GGA-PBEsol gives Ta3RuCN3 in Pm an elastic Debye temperature θ_D of 546.5 K.
GGA-PBEsol gives In3AlAs2Sb2 in Fmm2 a formation energy from the elements of -0.15 eV atom⁻¹.